First-principles data

Task: estimate the DFT-PBEsol result for a Si-for-B substitution (SiB) in B2O6PbRa (R-3) (site fraction 1/8).
Answer: net spin magnetic moment per cell 1 μB and maximum spin magnetic moment on a single atom 0.150 μB

Task: estimate the DFT-r2SCAN result for Al2AsGa4P3Sb2 (R3).
Answer: ρ_calc 4.402 g/cm^3, mean nearest-neighbor separation 2.427 Å, cell parameter a 6.976 Å, c 19.98 Å and Ga–neighbour distance averaged over the 4 closest atoms 2.483 Å

Task: estimate the DFT-HSE06 result for the (100) surface of Cu8Se (I4/mmm) (3.9 Å film) (remark: doubtful: it includes the strain energy of another functional's geometry).
Answer: specific surface energy 1.4 J m⁻²

Q: What does DFT-PBEsol give for an In7Mg2(10-11) slab (P-31m) (film 8.4 angstroms in thickness)?
A: The vacuum work function is 4.0 eV.

Task: estimate the DFT-HSE06 result for a neutral Sb monovacancy (VSb) in NiO2Sb (C2221) (supercell of 32 atoms).
Answer: average DOS within approximately ±0.4 eV of the Fermi level 0.036 states/eV per atom, spin polarization ratio near the Fermi energy -98.49 %, net spin magnetic moment per cell 11 μB and maximum spin magnetic moment on a single atom 1.633 μB

Q: What does DFT-r2SCAN give for As3Ga5Se3 (Pmm2)?
A: The formation energy from the elements is -0.6 eV atom⁻¹.

Q: What does DFT-r2SCAN give for a Mo-for-Ge substitution (MoGe) in Ge3Hf5 (P63/mcm) (site fraction 1/12)?
A: The average DOS within approximately ±0.4 eV of the Fermi level is 0.533 states/eV per atom.

Task: estimate the GFN1-xTB (tight binding) result for Al6AsP5 (C2).
Answer: mean atomic volume 21 Å³/atom